Simulation summary

formula & space group & system & functional & remark & result & measured \\
\hline
In₂Si₂O₇ & Fd3̄m, cubic & substitutional mercury impurity at the indium site, 1/8 substitution & MACE-MPA-0 (machine-learned potential) & - & energy of substitution 3.87 eV & - \\
Mg₂TaPt₃ & P4/mmm, tetragonal & (1 0 1) face, film 11.1 angstroms in thickness & HSE06 & doubtful: it includes the strain energy of another functional's geometry & E_surf 1.90 J m⁻² & - \\
Mg2Al2Se3Te2 & P-3m1 & sheet, 1 layer & HSE06+D3 & - & cleavage energy 0.18 J m⁻² & - \\
Sc6Zr2Ag & - & (10-10) film, about 15 Å thick (on the ordered crystal's own axes) & HSE06 & - & electron work function 3.68 eV & - \\
2H-WTe₂ & - & - & r2SCAN+rVV10 & - & average volume per atom 25.7 Å³/atom & - \\
Zr₃RuFe₂ & P4/mmm, tetragonal & neutral ruthenium-site vacancy, 24-atom supercell & r2SCAN & - & density of electronic states g(E) within roughly 0.4 eV on either side of the Fermi level 0.798 states/eV per atom; spin polarization ratio near the Fermi energy -23.21 %; net spin magnetization integrated over the cell 5.872 Bohr magnetons; maximum local spin moment 1.863 Bohr magnetons & - \\
Zr₃N₂ & R3m, rhombohedral & (112̄0) face, film 6.4 angstroms in thickness & r2SCAN+SOC & - & theoretical electronic band gap 0.00 eV & - \\
MnNi₂Zn & I4/mmm, tetragonal & (1 0 0) face, film 5.6 angstroms in thickness & HSE12s & doubtful: it includes the strain energy of another functional's geometry & E_surf 0.96 J m⁻² & - \\
HfTiS₃Se & P1̄, triclinic & substitutional zirconium impurity at the hafnium site (site 1 of 2), 1/4 substitution & r2SCAN0 & doubtful: the cells may differ in a second way, such as a distortion that only some of them made, so their differences needn't come from the stated change & theoretical max. energy gap near EF 1.586 eV; theoretical energy gap between occupied and unoccupied states 1.586 eV & - \\
MgInGaO₄ & Imma, orthorhombic & substitutional zinc impurity at the indium site, 1/4 substitution & optB88-vdW & - & net spin magnetization integrated over the cell 1 Bohr magnetons; maximum local spin moment 0.181 Bohr magnetons & - \\
Th₃N₄ & R3̄m, rhombohedral & neutral thorium-site vacancy (6-fold site), N-rich case, periodic cell with 28 atoms & SOGGA & - & formation energy E_f 5.68 eV & - \\
Sc₂VAsO₈ & I4̄m2, tetragonal & - & PBEsol & - & average electron effective mass 1.80 mₑ & - \\
KNaTiF₆ & P312, trigonal & neutral copper interstitial, 27-site supercell, all Δμ = 0 relative to the elemental phases & LDA & doubtful: it includes the strain energy of another functional's geometry & formation energy E_f 3.00 eV & - \\
Mg7Zn2Al2 & C2/m & - & r2SCAN & - & theoretical electronic band gap 0.00 eV & - \\
Ti₃CoPd₂ & P4/mmm, tetragonal & (1 1 0) face, film 7.9 angstroms in thickness & PBEsol & - & E_surf 2.06 J m⁻² & - \\
GdH3 & P-3c1 & neutral H vacancy (12-fold site), 24-atom cell, Gd-rich & PET-OMat-S (machine-learned potential) & - & formation energy E_f -0.09 eV & - \\
CaY₂O₂ & I4/mmm, tetragonal & (1 0 0) face, film 9.7 angstroms in thickness & r2SCAN & - & theoretical electronic band gap 0.00 eV & - \\
BeCd₂SeTe₂ & Imm2, orthorhombic & - & TASK & - & average electron effective mass 0.18 mₑ & - \\
MnFe₃Si₄ & R3, rhombohedral & substitutional molybdenum impurity at the iron site, 1/12 substitution & BEEF-vdW & doubtful: it includes the strain energy of another functional's geometry & energy of substitution 0.91 eV & - \\
ZrIr₂In & I4/mmm, tetragonal & substitutional tin impurity at the indium site, 1/8 substitution & PBEsol & - & density of electronic states g(E) within roughly 0.4 eV on either side of the Fermi level 0.272 states/eV per atom & - \\
Sr₃Zn₂Sn₄ & C2/m, monoclinic & - & PET-MAD-S 1.6 (machine-learned potential) & - & average volume per atom 28.5 Å³/atom & - \\
HfIrAl2 & Cmcm & - & PET-OMat-S (machine-learned potential) & without LO-TO splitting & highest phonon wavenumber at q = 0 (without LO–TO splitting) 379 1/cm & - \\
La₃In₄Ge & I4/mcm, tetragonal & neutral germanium-site vacancy, 32-atom supercell & PBEsol & - & density of electronic states g(E) within roughly 0.4 eV on either side of the Fermi level 0.663 states/eV per atom & - \\
CaAg2SnS4 & I-42m & (100) surface, 6.1 Å film & HSE06 & - & E_surf 0.63 J m⁻² & - \\
L12 MnPt₃ & - & - & HSE06 & - & density of electronic states g(E) within roughly 0.4 eV on either side of the Fermi level 0.499 states/eV per atom; spin polarization ratio near the Fermi energy 8.06 %; maximum local spin moment 4.301 Bohr magnetons & ordered moment 3.6 μB (for Mn) \\
Ga₂Al₃P₅ & C2, monoclinic & (1 0 0) face, film 17.3 angstroms in thickness & r2SCAN & - & theoretical electronic band gap 0.83 eV & - \\
Co₂PtTe₆ & P3̄1m, trigonal & - & HSE06 & - & theoretical electronic band gap 0.00 eV & - \\
Ta₃B₄ & Immm, orthorhombic & - & SCAN+rVV10 & - & density of electronic states g(E) within roughly 0.4 eV on either side of the Fermi level 0.264 states/eV per atom & - \\
RuCu8 & I4/mmm & - & MACE-MPA-0 (machine-learned potential) & - & C44 88.76 GPa; frequency of the highest optical mode at Γ in the computed cell 211.2 1/cm; ν (Hill average) 0.339; isotropic aggregate VP 4.847 km/s; transverse wave speed cT in a polycrystalline solid 2.394 km/s; elastic Debye temperature θD 346.6 K & - \\
LuTeH & P6̄m2, hexagonal & - & SCAN+rVV10 & - & orientationally averaged effective hole mass (harmonic average) 0.182 mₑ & - \\
Hf2WTiO8 & Cmm2 & - & PET-OMat-S (machine-learned potential) & without LO-TO splitting & highest phonon wavenumber at q = 0 (without LO–TO splitting) 760 1/cm & - \\
YScZnIn & F4̄3m, cubic & (1 1 0) face, film 5.0 angstroms in thickness & PBEsol & - & E_surf 1.18 J m⁻² & - \\